r2SCAN+rVV10 on rescaled r2SCAN geometries predicts that the bound Ar–vacancy pair, with the vacancy on the Si site, in orthorhombic rhodium silicide (Pnma) (remark: not checked against measurements; the small cell strains the interstitial, raising its energy) has a base-10 logarithm of the number of vacancies per host atom needed to bind half of the argon atoms at 100 °C of -66.6, a base-10 logarithm of the number of vacancies per host atom needed to bind half of the argon atoms at 400 °C of -37.1 and a base-10 logarithm of the number of vacancies per host atom needed to bind half of the argon atoms at 800 °C of -23.4.